DFT results

With transition-state theory on rev-vdW-DF2//r²SCAN+rVV10, we obtain for the reaction N-H* + HfCl4 → N-HfCl3* + HCl at a full inhibitor layer of acetylacetone (enol) (bound by Hacac + NH2* → C5H7O2* + NH3; 3.4 per nm²), less one molecule per cell, on a-Si₃N₄ with 4.3 NH₂/nm² and 4.3 NH/nm² (at a gas pressure of 10 Pa, in a 1.16 nm² simulation cell) (remark: not checked against measurements; from a constrained structure, not a true saddle; its edge-sharing tetrahedra may be unusually reactive; one patch of a glass that a learned potential made; the separated products may be too high; the slab has a lower form; with estimated vibrations) a log10 of the site-normalized net reaction rate in s⁻¹ at 150 °C, with competing channels neglected of -8.2, a log10 of the site-normalized net reaction rate in s⁻¹ at 250 °C, with competing channels neglected of -5.2 and a log10 of the site-normalized net reaction rate in s⁻¹ at 350 °C, with competing channels neglected of -4.1.

Calculations on the reaction Ru(chd)(CO)3 → C9H7O3Ru* + H* (by C-H scission, on the surface's metal atoms; Ru(chd)(CO)3 = tricarbonyl(1,3-cyclohexadiene)ruthenium) at a full inhibitor layer of pyridine (bound by pyridine → C5H4N* + ½ H2; 4.5 per nm²) on bare TiN(100) (1.78 nm² cell, gas at 10 Pa) with transition-state theory on rev-vdW-DF2//r²SCAN+rVV10 (remark: not checked against measurements; from a constrained structure, not a true saddle; its electronic state is in doubt; the final products' energy is unknown; with estimated vibrations) yield a log10 of the site-normalized net reaction rate in s⁻¹ at 150 °C, with competing channels neglected of -39.0, a log10 of the site-normalized net reaction rate in s⁻¹ at 250 °C, with competing channels neglected of -31.9 and a log10 of the site-normalized net reaction rate in s⁻¹ at 350 °C, with competing channels neglected of -27.0.

With transition-state theory on r²SCAN+rVV10, we obtain for the reaction [C4H10O3P]H* + HfCl4 → [C4H10O3P]HfCl3* + HCl at a full inhibitor layer of butylphosphonic acid (bound by BuPO3H2 + OH* → PC4H10O3* + H2O; 3.4 per nm²) on OH-terminated amorphous TiO₂ (4.1 OH nm⁻²) (at a gas pressure of 10 Pa, in a 1.46 nm² simulation cell) (remark: not checked against measurements; an unconfirmed saddle; one patch of a glass that a learned potential made; with estimated vibrations) a log10 of the site-normalized net reaction rate in s⁻¹ at 150 °C, with competing channels neglected of 2.2, a log10 of the site-normalized net reaction rate in s⁻¹ at 250 °C, with competing channels neglected of 3.9 and a log10 of the site-normalized net reaction rate in s⁻¹ at 350 °C, with competing channels neglected of 4.1.

With transition-state theory on optB88-vdW//r²SCAN+rVV10, we obtain for the reaction HfCl4 → HfCl3* + Cl* at a full inhibitor layer of acetylacetone (enol) (bound by Hacac → C5H7O2* + ½ H2; 2.4 per nm²) on bare platinum(111) (at a gas pressure of 10 Pa, in a 1.67 nm² simulation cell) (remark: not checked against measurements; the product can fall back, so it assumes a further step that takes 1 s; with estimated vibrations) a log10 of the site-normalized net reaction rate in s⁻¹ at 150 °C, with competing channels neglected of -8.0, a log10 of the site-normalized net reaction rate in s⁻¹ at 250 °C, with competing channels neglected of -8.8 and a log10 of the site-normalized net reaction rate in s⁻¹ at 350 °C, with competing channels neglected of -9.4.

Calculations on the reaction Ru(tmm)(CO)3 → C7H5O3Ru* + H* (by C-H scission; Ru(tmm)(CO)3 = tricarbonyl(trimethylenemethane)ruthenium) at a full inhibitor layer of thiophene (bound by thiophene → C4H4S*; 2.5 per nm²) on bare ruthenium(0001) (at a gas pressure of 10 Pa, in a 1.57 nm² simulation cell) with transition-state theory on optB88-vdW//r²SCAN+rVV10 (remark: not checked against measurements; assumes that the H is carried off; with estimated vibrations) yield a log10 of the site-normalized net reaction rate in s⁻¹ at 150 °C, with competing channels neglected of -5.5, a log10 of the site-normalized net reaction rate in s⁻¹ at 250 °C, with competing channels neglected of -4.7 and a log10 of the site-normalized net reaction rate in s⁻¹ at 350 °C, with competing channels neglected of -4.1.

Calculations on the reaction [C8H20NSi]* + HfCl4 → Cl* + [C8H20NSi]HfCl3* at a full inhibitor layer of butyl(dimethylamino)dimethylsilane (bound by SiMe2(nBu)(NMe2) → SiC8H20N* + ½ H2; 2.0 per nm²), less one molecule per cell, on bare W(110) (1.48 nm² cell, gas at 10 Pa) with transition-state theory on optB88-vdW//r²SCAN+rVV10 (remark: not checked against measurements; from a constrained structure, not a true saddle; the product can fall back, so it assumes a further step that takes 1 s; with estimated vibrations) yield a log10 of the site-normalized net reaction rate in s⁻¹ at 150 °C, with competing channels neglected of -17.1, a log10 of the site-normalized net reaction rate in s⁻¹ at 250 °C, with competing channels neglected of -16.5 and a log10 of the site-normalized net reaction rate in s⁻¹ at 350 °C, with competing channels neglected of -16.0.

Calculations on the reaction Mo(NMe2)4 → Mo(NMe2)3* + NMe2* (Mo(NMe2)4 = tetrakis(dimethylamido)molybdenum) at a full inhibitor layer of butanethiol (bound by BuSH → C4H9S* + ½ H2; 5.9 per nm²), less one molecule per cell, on bare molybdenum(110) (at a gas pressure of 10 Pa, in a 1.54 nm² simulation cell) with transition-state theory on r²SCAN+rVV10 (remark: not checked against measurements; from a constrained structure, not a true saddle; its electronic state is in doubt; the final products' energy is unknown; with estimated vibrations) yield a log10 of the site-normalized net reaction rate in s⁻¹ at 150 °C, with competing channels neglected of -72.2, a log10 of the site-normalized net reaction rate in s⁻¹ at 250 °C, with competing channels neglected of -59.4 and a log10 of the site-normalized net reaction rate in s⁻¹ at 350 °C, with competing channels neglected of -50.7.

With transition-state theory on optB88-vdW//r²SCAN+rVV10, we obtain for the reaction Si-H* + PH3 → Si-PH2* + H2 on Si(100)-(2×1), with one H on each dimer atom (1.18 nm² cell, gas at 10 Pa) (remark: r2SCAN+rVV10 missed its lab check on sticking probabilities; with estimated vibrations) a log10 of the site-normalized net reaction rate in s⁻¹ at 150 °C, with competing channels neglected of -21.2, a log10 of the site-normalized net reaction rate in s⁻¹ at 250 °C, with competing channels neglected of -16.9, a log10 of the site-normalized net reaction rate in s⁻¹ at 350 °C, with competing channels neglected of -13.9 and a log10 of the site-normalized net reaction rate in s⁻¹ at 450 °C, with competing channels neglected of -11.8.

With transition-state theory on ωB97M-V//r²SCAN+rVV10, we obtain for the reaction [C2H2N3]* + Ru(tmm)(CO)3 → [C2H2N3]Ru(tmm)(CO)2* + CO (Ru(tmm)(CO)3 = tricarbonyl(trimethylenemethane)ruthenium) at a full inhibitor layer of 1,2,4-triazole (bound by triazole + OH* → C2H2N3* + H2O; 3.4 per nm²) on OH-terminated amorphous SiO₂ (4.1 OH nm⁻²) (at a gas pressure of 10 Pa, in a 1.45 nm² simulation cell) (remark: not checked against measurements; an unconfirmed saddle; one patch of a glass that a learned potential made; the slab has a lower form; with estimated vibrations) a log10 of the site-normalized net reaction rate in s⁻¹ at 150 °C, with competing channels neglected of -15.9, a log10 of the site-normalized net reaction rate in s⁻¹ at 250 °C, with competing channels neglected of -13.2 and a log10 of the site-normalized net reaction rate in s⁻¹ at 350 °C, with competing channels neglected of -11.4.

Calculations on the reaction [C5H7O2]* + HfCl4 → Cl* + [C5H7O2]HfCl3* at a full inhibitor layer of acetylacetone (enol) (bound by Hacac + OH* → C5H7O2* + H2O; 3.1 per nm²), less one molecule per cell, on OH-terminated amorphous Ta₂O₅ (4.7 OH nm⁻²) (at a gas pressure of 10 Pa, in a 1.27 nm² simulation cell) with transition-state theory on optB88-vdW//r²SCAN+rVV10 (remark: not checked against measurements; a higher saddle may lie on the way; from a constrained structure, not a true saddle; one patch of a glass that a learned potential made; the product can fall back, so it assumes a further step that takes 1 s; the slab has a lower form; with estimated vibrations) yield a log10 of the site-normalized net reaction rate in s⁻¹ at 150 °C, with competing channels neglected of -19.6, a log10 of the site-normalized net reaction rate in s⁻¹ at 250 °C, with competing channels neglected of -15.8 and a log10 of the site-normalized net reaction rate in s⁻¹ at 350 °C, with competing channels neglected of -13.3.

Calculations on the reaction O-H* + Ru(EtCp)2 → O-Ru(EtCp)* + EtCpH (Ru(EtCp)2 = bis(ethylcyclopentadienyl)ruthenium) at a full inhibitor layer of butanethiol (bound by BuSH + OH* → C4H9S* + H2O; 5.2 per nm²), less one molecule per cell, on OH-terminated amorphous InGaZnO₄ (6.9 OH nm⁻²) (at a gas pressure of 10 Pa, in a 1.16 nm² simulation cell) with transition-state theory on HSE06-D3(BJ)//r²SCAN+rVV10 (remark: not checked against measurements; a higher saddle may lie on the way; a lower path may exist; a spectator ligand has slipped on or left its metal; one patch of a glass that a learned potential made; the reference layer relaxed to a lower form; the slab has a lower form; with estimated vibrations) yield a log10 of the site-normalized net reaction rate in s⁻¹ at 150 °C, with competing channels neglected of -49.6, a log10 of the site-normalized net reaction rate in s⁻¹ at 250 °C, with competing channels neglected of -40.4 and a log10 of the site-normalized net reaction rate in s⁻¹ at 350 °C, with competing channels neglected of -34.2.

Calculations on the reaction [C2H3O2]* + Ru(EtCp)2 → EtCp* + [C2H3O2]Ru(EtCp)* (Ru(EtCp)2 = bis(ethylcyclopentadienyl)ruthenium) at a full inhibitor layer of acetic acid (bound by AcOH + OH* → C2H3O2* + H2O; 5.4 per nm²), less one molecule per cell, on OH-terminated amorphous Al₂O₃ (7.2 OH nm⁻²) (at a gas pressure of 10 Pa, in a 1.11 nm² simulation cell) with transition-state theory on ωB97M-V//r²SCAN+rVV10 (remark: not checked against measurements; from a constrained structure, not a true saddle; one patch of a glass that a learned potential made; the final products' energy is unknown; the reference layer relaxed to a lower form; the slab has a lower form; with estimated vibrations) yield a log10 of the site-normalized net reaction rate in s⁻¹ at 150 °C, with competing channels neglected of -44.8, a log10 of the site-normalized net reaction rate in s⁻¹ at 250 °C, with competing channels neglected of -36.7 and a log10 of the site-normalized net reaction rate in s⁻¹ at 350 °C, with competing channels neglected of -31.2.

Calculations on the reaction butanal → C4H7O* + H* (by C-H scission) on OH-covered Cu₂O(100) (5.6 bridging OH per nm²), a model for native Cu oxide (at a gas pressure of 10 Pa, in a 1.43 nm² simulation cell) with transition-state theory on HSE06-D3(BJ)//r²SCAN+rVV10 (remark: r2SCAN+rVV10 missed its lab check on sticking probabilities; a by-product's leaving isn't counted; the product can fall back, so it assumes a further step that takes 1 s; with estimated vibrations) yield a log10 of the site-normalized net reaction rate in s⁻¹ at 150 °C, with competing channels neglected of -14.0, a log10 of the site-normalized net reaction rate in s⁻¹ at 250 °C, with competing channels neglected of -14.1, a log10 of the site-normalized net reaction rate in s⁻¹ at 350 °C, with competing channels neglected of -14.2 and a log10 of the site-normalized net reaction rate in s⁻¹ at 450 °C, with competing channels neglected of -14.2.

Calculations on the reaction EtOH → OEt* + H* (by O-H scission; EtOH = ethanol) on monoclinic ZrO₂(1̄11), hydroxylated (4.5 bridging OH per nm²) (at a gas pressure of 10 Pa, in a 1.33 nm² simulation cell) with transition-state theory on r²SCAN+rVV10 (remark: this method missed its lab check on sticking probabilities; a lower path may exist; includes a rearrangement of the surface; the product can fall back, so it assumes a further step that takes 1 s; with estimated vibrations) yield a log10 of the site-normalized net reaction rate in s⁻¹ at 150 °C, with competing channels neglected of -4.5, a log10 of the site-normalized net reaction rate in s⁻¹ at 250 °C, with competing channels neglected of -3.9, a log10 of the site-normalized net reaction rate in s⁻¹ at 350 °C, with competing channels neglected of -5.0 and a log10 of the site-normalized net reaction rate in s⁻¹ at 450 °C, with competing channels neglected of -6.0.

With transition-state theory on optB88-vdW//r²SCAN+rVV10, we obtain for the reaction B2H6 → B2H5* + H* on Si₀.₅Ge₀.₅(100)-p(2×2) (bare surface, buckled dimers) (at a gas pressure of 10 Pa, in a 1.22 nm² simulation cell) (remark: r2SCAN+rVV10 missed its lab check on sticking probabilities; a by-product's leaving isn't counted; a lower path may exist; one random arrangement of the alloy; other bonds change too; the product can fall back, so it assumes a further step that takes 1 s) a log10 of the site-normalized net reaction rate in s⁻¹ at 150 °C, with competing channels neglected of 1.8, a log10 of the site-normalized net reaction rate in s⁻¹ at 250 °C, with competing channels neglected of -0.7, a log10 of the site-normalized net reaction rate in s⁻¹ at 350 °C, with competing channels neglected of -2.4 and a log10 of the site-normalized net reaction rate in s⁻¹ at 450 °C, with competing channels neglected of -3.6.

Calculations on the reaction H2 → H* + H* on clean TiSi₂(001) with the C54 structure (at a gas pressure of 10 Pa, in a 1.57 nm² simulation cell) with transition-state theory on optB88-vdW//r²SCAN+rVV10 (remark: r2SCAN+rVV10 missed its lab check on barriers; assumes that the H is carried off; the slab has a lower form) yield a log10 of the site-normalized net reaction rate in s⁻¹ at 150 °C, with competing channels neglected of 2.2, a log10 of the site-normalized net reaction rate in s⁻¹ at 250 °C, with competing channels neglected of 2.3, a log10 of the site-normalized net reaction rate in s⁻¹ at 350 °C, with competing channels neglected of 2.4 and a log10 of the site-normalized net reaction rate in s⁻¹ at 450 °C, with competing channels neglected of 2.4.